## a Si dangling bond (backed by two Si and one Ge) near the interface of SiO2 on Si0.75Ge0.25(110) strained to Si, 0.8 Å into the Si0.75Ge0.25 from interface 2, total charge +1, reaction: Si-H → bare Si + H in a nearby bond
r2SCAN meta-GGA results
remark: one path at one site in one model; the products have a lower arrangement; only H's modes are counted; the same calculation in HSE06 missed its lab check
change in forward barrier height due to zero-point energy, for hydrogen: -0.071 eV
zero-point energy of the transition state minus that of the reactant state, with deuterium: -0.050 eV
zero-point vibrational energy correction to the reverse activation barrier, ordinary hydrogen (¹H): -0.069 eV
ΔZPE‡_rev (D): -0.049 eV
ΔZPE of reaction for H: -0.001 eV
ΔE$_{ZPE}$ (reaction, D): -0.001 eV